DFT results

compound & space group & case & method & remark & result \\
\hline
MoH3F3 & R3m & at 12 GPa & r²SCAN+rVV10 & - & hole mass (harmonic mean over directions) 1.560 m_e \\
KTlO & C2/m & uniaxial ε_[010] = -3.6%, ε⊥ = 0 & PBEsol & - & hole mass (harmonic mean over directions) 1.446 m_e; energy relative to the unstrained cell 6.407 meV/atom; uniaxial stress, positive in tension -2.349 GPa \\
AgAuZnSiS4 & I-4 & (001) plane strained biaxially by -1% & GLLB-SC & - & hole mass (harmonic mean over directions) 1.006 m_e \\
NaSbSeTe & R3m & - & HSE06 & doubtful & hole mass (harmonic mean over directions) 0.522 m_e \\
Sr2ScAuO6 & Fm-3m & - & HSE06 & doubtful & hole mass (harmonic mean over directions) 1.206 m_e \\
IrBiSe & P213 & uniaxially strained by +0.8% along [111] & PBEsol & - & hole mass (harmonic mean over directions) 0.338 m_e; energy relative to the unstrained cell 0.664 meV/atom; uniaxial stress, positive in tension 1.312 GPa \\
BiGa2AlN4 & Aem2 & - & revTPSS & doubtful: the gap is so narrow that the bands may be inverted & hole mass (harmonic mean over directions) 1.313 m_e \\
KIBr & Cm & - & r2SCAN & doubtful & hole mass (harmonic mean over directions) 0.422 m_e \\
SrLaPSe & R3m & - & mTASK & - & hole mass (harmonic mean over directions) 0.769 m_e \\
C10H6O6 & C2/c & - & LDA & doubtful & hole mass (harmonic mean over directions) 3.741 m_e \\
chalcopyrite cadmium silicon arsenide & - & - & PBEsol & - & hole mass (harmonic mean over directions) 0.106 m_e; shear modulus (Hill average) 32.45 GPa; Young's modulus (Hill average) 83.85 GPa; elastic constant C11 100.7 GPa; elastic constant C12 50.62 GPa \\
YSc3O6 & R-3 & - & PBEsol & doubtful & hole mass (harmonic mean over directions) 1.327 m_e \\